DFT results

formula & symmetry & system & functional & remark & result & measured \\
\hline
trigonal ordered SnSe$_{0.25}$S$_{1.75}$ & P3m1 & two-dimensional crystal, 1L & PBE+D3(BJ) & - & average nearest-neighbor distance 2.596 Å; thickness between the outermost atoms 3.132 Å; cell length a 7.365 Å & - \\
Fe2NiO3 & - & (001) film, about 13 Å thick & GGA-PBEsol & - & average DOS within approximately ±0.2 eV of the Fermi level 0.729 states/eV per atom; spin polarization near the Fermi level -83.38 %; largest local magnetic moment (spin contribution) 3.591 Bohr magnetons & - \\
C15 HfMo$_{2}$ & - & neutral molybdenum antisite on the hafnium site, 24-atom supercell, Hf-rich conditions & GGA-PBE & doubtful: it includes the strain energy of another functional's geometry & E$_{form}$ 1.7 eV & - \\
orthorhombic Li$_{2}$PNO$_{2}$ & Cmc2$_{1}$ & neutral nitrogen interstitial, 48-atom host supercell & r2SCAN+D3(BJ)-ATM & - & total spin moment m$_{s}$ of the cell 1 Bohr magnetons; largest local magnetic moment (spin contribution) 0.210 Bohr magnetons & - \\
cubic intermetallic ScAg$_{2}$Al & Fm$\bar{3}$m & - & GGA-PBE & - & average DOS within approximately ±0.4 eV of the Fermi level 0.374 states/eV per atom & - \\
AgNO2 & Imm2 & sheet, 1 layer & r2SCAN+D4 & - & electron affinity 5.1 eV & - \\
monoclinic ordered Na$_{0.5}$Li$_{1.5}$CO$_{3}$ & C2/m & - & GGA-PBEsol & doubtful: the cell and its end members may not have kept one structure & formation energy referenced to the C2/m phases of Na$_{2}$CO$_{3}$ and Li$_{2}$CO$_{3}$ 36.35 meV per atom & - \\
monoclinic tantalum tungsten molybdenum silicide (TaW$_{2}$MoSi$_{8}$) & P2/m & neutral boron interstitial, relative to the pure elements, supercell of 24 atoms & GGA-PBEsol & doubtful: it includes the strain energy of another functional's geometry & E$_{form}$ 1.4 eV & - \\
cubic ordered Zn$_{0.75}$Hg$_{0.25}$S & P$\bar{4}$3m & - & MACE-MPA-0 (machine-learned potential) & - & enthalpy of formation -0.6 eV atom⁻¹ & - \\
4H-silicon carbide & P6$_{3}$mc & indium substituting for silicon (site 1 of 2), biaxial ε$_{∥}$ = +1% on (0001), doping level 1/16 & GGA-PBEsol & - & cell length a 3.110 Å; lattice parameter c 10.24 Å; average distance from the dopant site to its 4 nearest neighbors 2.118 Å; relative change in volume per atom 1.566 % & - \\
ferroelectric lithium niobate (11$\bar{2}$0) & - & 10.3-Å-thick slab & GGA-PBE & - & electron affinity 3.7 eV & LiNbO3 (R3c): electron affinity 1.5 eV \\
CuPt-ordered Ga$_{0.5}$Al$_{0.5}$As (11$\bar{2}$0) & - & 6.0-Å-thick slab & HSE06@PBE & - & electron affinity 4.7 eV & - \\
Ru2B3 & P63/mmc & (10-10) surface, 10.0 Å film & PET-MAD-S 1.6 (machine-learned potential) & - & γ$_{surf}$ 2.9 J m⁻² & - \\
NiClI & R3m & sheet, 1 layer & PBE+D3(BJ) & - & energy of cleavage 0.3 J m⁻² & - \\
tetragonal palladium cadmium arsenide (Pd$_{5}$CdAs) & P4/mmm & - & GGA-PBE & - & average DOS within approximately ±0.4 eV of the Fermi level 0.379 states/eV per atom & - \\
tetragonal yttrium copper germanide (YCu$_{2}$Ge$_{2}$) & I4/mmm & - & LDA & doubtful: it includes the strain energy of another functional's geometry & enthalpy of formation -0.6 eV atom⁻¹ & - \\